With HSE06, we obtain for a Si atom (bonded to 3 O at 1.62 to 1.63 Å and 1 Si at 2.40 Å; 1.2 Å from the defect's centre; 2.9 Å into the amorphous SiO2 from the interface) at an O vacancy (charge 0; 1.9 Å into the amorphous SiO2 from the interface) in a stack of orthorhombic Hf0.5Zr0.5O2(100) on amorphous SiO2 (remark: one small model of the interface; the alloy is an ordered stand-in) an IAO partial charge on Si in the ground state of 1.43 e.
Calculations on a Zn atom (neighbours O at 1.94, 1.96, 2.03 and 2.08 Å; nearest metal Zn at 2.90 Å; 4.67 Å from the defect) at an O vacancy holding one H (charge 0; as H on metal; the missing O was bonded to 3 In and 1 Zn; nearest metals Zn at 2.3 Å, In at 2.3 Å, In at 2.3 Å, In at 2.6 Å and In at 3.0 Å) in amorphous phase of In-Ga-Zn-O with 1:3:6 cation stoichiometry with r2SCAN (remark: a learned potential made the glass; it may ionize in a larger cell; this form is never the stable one in HSE06) yield an integrated s spin density within the atom's PAW sphere of 0.010 electrons, a p-electron spin moment of the atom within its PAW sphere of 0.004 electrons and a nd↑ − nd↓ in the atom's PAW sphere of 0.001 electrons.
Calculations on La on Zr's site next to Si on Zr's site in monoclinic ZrO2 in P21/c (charge 0, spin 1/2, about C1 symmetry, nucleus: O with 1 O at 2.13 Å and 3 Zr at 2.19 to 2.27 Å, with the most spin) with DD-PBE0 on HSE06 geometries (remark: a lower, rearranged state exists) yield a ¹⁷O hyperfine coupling (Axx + Ayy + Azz)/3 of -59.5 MHz, an electron–nuclear dipolar coupling constant T for ¹⁷O (A∥ = A_iso + 2T) of -109 MHz, a CQ(¹⁷O) of -11.2 MHz and a N↑ − N↓ in the atom's Voronoi cell of 0.695 electrons.
With r²SCAN-D4//ωB97X-D3(BJ), we obtain for the product complex of the gas-phase ligand exchange Ta(N(CH3)2)5 + Si2H6 → TaH(N(CH3)2)4 + CH3N(CH3)SiH2SiH3 (singlet state) (remark: not checked against measurements) a H − H(separated reactants) at 298 K of 9.8 kJ/mol.